Calculated properties

| Crystal | Symmetry | Case | Functional | Remark | Result |
|---|---|---|---|---|---|
| MoC | P-6m2, hexagonal | Os dissolved, rich limits set by the pure elements or spontaneous vacancies, ignoring other compounds | r2SCAN | this method missed its lab check | equilibrium activation energy of diffusion by Mo vacancies, from its most stable site (Mo-rich) 9.09 eV; equilibrium activation energy of diffusion by Mo vacancies, from its most stable site (C-rich) 8.66 eV |
| Mo3Si | Pm-3n, cubic | Cd dissolved, rich limits set by the pure elements or spontaneous vacancies, ignoring other compounds | r2SCAN | this method missed its lab check; this route is in doubt | equilibrium activation energy of diffusion by Mo vacancies, from its most stable site (Mo-rich) 6.25 eV; equilibrium activation energy of diffusion by Mo vacancies, from its most stable site (Si-rich) 4.04 eV |
| AlMo3 | Pm-3n, cubic | Mg dissolved, rich limits set by the pure elements or spontaneous vacancies, ignoring other compounds | RPBE on r2SCAN geometries | the same calculation in r2SCAN missed its lab check; this route is in doubt | equilibrium activation energy of diffusion by Mo vacancies, from its most stable site (Mo-rich) 6.49 eV; equilibrium activation energy of diffusion by Mo vacancies, from its most stable site (Al-rich) 5.31 eV |
| MoP | P-6m2, hexagonal | Os dissolved, rich limits set by the pure elements or spontaneous vacancies, ignoring other compounds | PBEsol on r2SCAN geometries | the same calculation in r2SCAN missed its lab check; this route is in doubt | equilibrium activation energy of diffusion by Mo vacancies, from its most stable site (Mo-rich) 6.32 eV; equilibrium activation energy of diffusion by P vacancies, from its most stable site (Mo-rich) 5.09 eV; equilibrium activation energy of diffusion by Mo vacancies, from its most stable site (P-rich) 4.79 eV; equilibrium activation energy of diffusion by P vacancies, from its most stable site (P-rich) 9.67 eV |
| Mo2C | Pbcn, orthorhombic | V dissolved, rich limits set by the pure elements or spontaneous vacancies, ignoring other compounds | optB86b-vdW on r2SCAN geometries | the same calculation in r2SCAN missed its lab check; this route is in doubt | equilibrium activation energy of diffusion by Mo vacancies, from its most stable site (Mo-rich) 5.29 eV; equilibrium activation energy of diffusion by Mo vacancies, from its most stable site (C-rich) 5.01 eV |
| MoSi2 | I4/mmm, tetragonal | Fe dissolved, rich limits set by the pure elements or spontaneous vacancies, ignoring other compounds | RPBE on r2SCAN geometries | the same calculation in r2SCAN missed its lab check; may not be converged with the cell's size; this route is in doubt | equilibrium activation energy of diffusion by Mo vacancies, from its most stable site (Mo-rich) 9.42 eV; equilibrium activation energy of diffusion by Mo vacancies, from its most stable site (Si-rich) 7.85 eV |